First-principles data

With HSE06+D3, we obtain for chalcopyrite BeSnP₂ a computed energy gap of 1.6 eV.
Calculations on TlLaP₂Se₆ (space group P2₁/c) with r²SCAN yield a computed energy gap of 2.2 eV.
With HSEsol, we obtain for Be₂Si₂AsP₃ (space group C2) a computed energy gap of 1.5 eV.
Calculations on Ge₃TeSe₂ (space group P3m1) with G0W0 with spin-orbit coupling yield a computed energy gap of 0.6 eV.
With DD-r2SCANH with spin-orbit coupling, we obtain for NaTaWO₆ (space group Imma) a computed energy gap of 5.0 eV.
With HSE, we obtain for orthorhombic scandium(III) molybdate a computed energy gap of 5.2 eV.
With HSE, we obtain for Y2O3 (space group R-3) a computed energy gap of 5.7 eV. Experiment gives Y2O3 (Ia-3) a band gap of 5.6 eV (approximate).
Calculations on PbSi23Se48 (space group C2) with rev-vdW-DF2 yield a computed energy gap of 0.7 eV.
Calculations on Cs₂₄Pr₈Sb₁₅O₄₅(BO₃) (space group P3m1) with HSE (remark: 4f levels left out) yield a computed energy gap of 4.0 eV.
With DD-r2SCANH with spin-orbit coupling, we obtain for SnWO4 (space group Pnna) a computed energy gap of 2.1 eV. Experiment gives SnWO4 (Pnna) a band gap of 1.7 eV (α, approximate).
With r²SCAN, we obtain for CsNbN2 (space group Pbca) a computed energy gap of 2.1 eV.
Calculations on Ba3Zn3(TeO6)(PO4)2 (space group P321) with HSE yield a computed energy gap of 5.0 eV.